First-principles data

* Al₂Ir₆B, slab cut parallel to the (111) plane, around 9 Å in thickness, indices relative to the ordered structure's axes, outermost Al exchanged for Ga: HSE06 work function 5.23 eV
* monoclinic TiNb₅C₆ [#12], (010) surface plane, film 4.7 angstroms in thickness: HSE06 work function 3.92 eV
* tetragonal UPS [#129], (100) surface plane, film 3.7 angstroms in thickness: r2SCAN density of states within about 0.2 eV of the Fermi level 0.724 states/eV per atom, spin polarisation near the Fermi level 92.56 %, largest spin moment on one atom 2.438 μB
* orthorhombic Ag₄Au₁₀ZrHf [#65]: SevenNet-l3i5 (machine-learned potential) bulk modulus 136 GPa
* Y8RuCu2, (110) film, about 10 Å thick (on the ordered crystal's own axes), with Gd for the outermost Y: PBEsol net magnetic moment 0.74 μB per atom
* baryte-type MnCsO₄, (001) surface plane, film 11.9 angstroms in thickness: LDA theoretical smallest direct gap 2.272 eV
* cubic AlNiRuNb [#216], (110) surface plane, film 4.3 angstroms in thickness: LDA density of states within about 0.2 eV of the Fermi level 1.119 states/eV per atom
* cubic TaTlRa₂O₆ [#225]: HSE06 theoretical band gap 3.71 eV